First-principles data

With r2SCAN+rVV10 on rescaled rev-vdW-DF2 geometries, we obtain for substitutional Nb at the Ti site 1.3 Å below the Al-terminated Al3Ti(110) surface (remark: the same calculation in rev-vdW-DF2 missed its lab check on pure metals) a Nb_Ti defect formation energy with chemical potentials from solid Nb and solid Ti of -0.17 eV and a ΔE_seg (this site minus the equivalent site at 4.0 Å depth) of -0.03 eV.
With r2SCAN+rVV10 on rescaled rev-vdW-DF2 geometries, we obtain for Sc_Rh in the outermost atomic layer of Rh(111) (remark: the same calculation in rev-vdW-DF2 missed its lab check on pure metals; the slab may have a lower magnetic state) a Sc_Rh defect formation energy with chemical potentials from solid Sc and solid Rh of -2.71 eV and a ΔE_seg (this site minus the equivalent site at 4.3 Å depth) of -0.65 eV.
Calculations on K on Ni's site in amorphous Ni50Ta50 (mean over sites) with PBEsol on r2SCAN geometries (remark: not checked against measurements; a learned potential made the glass; only 2 sites gave a value) yield a substitutional defect formation energy (bulk K and bulk Ni reservoirs) of 6.19 eV.
With RPBE on rescaled rev-vdW-DF2 geometries, we obtain for Sb_Si in Ti5Si3(0001) (Si/Ti-terminated, site depth 5.1 Å) (remark: the same calculation in rev-vdW-DF2 missed its lab check on pure metals) an E_form(Sb_Si) with respect to SbH3(g) − 3/2 H2(g) and solid Si of 0.06 eV.
With rev-vdW-DF2, we obtain for substitutional Ni replacing one N atom at a depth of 4.8 Å beneath the N-terminated ε-TaN(10-11) surface (remark: this method missed its lab check on pure metals) a substitution energy (Ni taken from ferromagnetic solid Ni, N returned to gaseous NH3 minus 3/2 H2) of 5.60 eV.
Calculations on a single silver solute atom on a substitutional site 0.7 Å below the (111) surface of molybdenum with rev-vdW-DF2 (remark: this method missed its lab check on pure metals) yield an Ag_Mo defect formation energy with chemical potentials from solid Ag and solid Mo of 0.94 eV and a ΔE_seg (this site minus the equivalent site at 5.2 Å depth) of -1.22 eV.
Calculations on amorphous Ni55W45 with one W atom replaced by Ge (site-averaged) with PBEsol on r2SCAN geometries (remark: not checked against measurements; a learned potential made the glass; only 1 site gave a value) yield a substitutional defect formation energy (bulk Ge and bulk W reservoirs) of -0.28 eV.
With r2SCAN+rVV10 on rescaled rev-vdW-DF2 geometries, we obtain for Ta in place of one Ti atom in the top plane of the Si/Ti-terminated C54-TiSi2(131) surface (axes a < b < c) (remark: the same calculation in rev-vdW-DF2 missed its lab check on pure metals) a Ta_Ti defect formation energy with chemical potentials from solid Ta and solid Ti of 0.85 eV and a ΔE_seg (this site minus the equivalent site at 4.6 Å depth) of 0.68 eV.
Calculations on Nb in place of one Ir atom 0.7 Å below the stepped Ir(211) surface with BEEF-vdW on rescaled rev-vdW-DF2 geometries (remark: the same calculation in rev-vdW-DF2 missed its lab check on pure metals) yield a Nb_Ir defect formation energy with chemical potentials from solid Nb and solid Ir of -1.92 eV and a ΔE_seg (this site minus the equivalent site at 4.6 Å depth) of -0.11 eV.
With rev-vdW-DF2, we obtain for Sc substituting for one Ni atom in the outermost layer of the ferromagnetic Ni(111) surface (remark: this method missed its lab check on pure metals) a ΔE for host + Sc(s) → host with Sc replacing one Ni + Ni(s, ferromagnetic) of -1.93 eV and a ΔE_seg (this site minus the equivalent site at 4.0 Å depth) of -0.89 eV.
Calculations on substitutional Ag at the Si site 2.1 Å below the Sc-terminated ScSi(010) surface (lattice parameters c < a < b) with r2SCAN+rVV10 on rescaled rev-vdW-DF2 geometries (remark: the same calculation in rev-vdW-DF2 missed its lab check on pure metals) yield an Ag_Si defect formation energy with chemical potentials from solid Ag and solid Si of 1.64 eV and a ΔE_seg (this site minus the equivalent site at 5.4 Å depth) of -0.20 eV.
Calculations on the Si-terminated ZrSi2(021) slab with Ga substituted at one Si site 5.6 Å below the surface (lattice parameters c < a < b) with rev-vdW-DF2 (remark: this method missed its lab check on pure metals) yield an E_form(Ga_Si) with respect to GaH3(g) − 3/2 H2(g) and solid Si of -1.23 eV.
Calculations on Mg in place of one Al atom 2.9 Å below the Al-terminated NiAl(100) surface with RPBE on rescaled rev-vdW-DF2 geometries (remark: the same calculation in rev-vdW-DF2 missed its lab check on pure metals; the clean slab may be magnetic) yield a Mg_Al defect formation energy with chemical potentials from solid Mg and solid Al of 0.69 eV.
With r²SCAN, we obtain for amorphous Ni60Nb40 with one Nb atom replaced by Ti (site-averaged) (remark: not checked against measurements; a learned potential made the glass; only 2 sites gave a value) a substitutional defect formation energy (bulk Ti and bulk Nb reservoirs) of -0.37 eV.
Calculations on Ir in place of one Al atom in the top plane of the Al-terminated RuAl(100) surface with rev-vdW-DF2 (remark: this method missed its lab check on pure metals) yield an Ir_Al defect formation energy with chemical potentials from solid Ir and solid Al of 2.29 eV and a ΔE_seg (this site minus the equivalent site at 5.8 Å depth) of 0.11 eV.
With r2SCAN+rVV10 on rescaled rev-vdW-DF2 geometries, we obtain for substitutional Zr at the Nb site 0.7 Å below the Si-terminated NbSi2(10-12) surface (remark: the same calculation in rev-vdW-DF2 missed its lab check on pure metals) a Zr_Nb defect formation energy with chemical potentials from solid Zr and solid Nb of -0.11 eV and a ΔE_seg (this site minus the equivalent site at 4.1 Å depth) of -0.38 eV.